NiAgCo<sub>2</sub> (P4mm) | SevenNet-0 (machine-learned potential) | G<sub>H</sub> 37.63 GPa | modulus of elasticity (Hill average) 103.0 GPa | elastic stiffness constant C<sub>11</sub> 225.5 GPa | elastic stiffness constant C<sub>12</sub> 86.84 GPa | elastic stiffness constant C<sub>13</sub> 130.3 GPa | elastic stiffness constant C<sub>33</sub> 123.7 GPa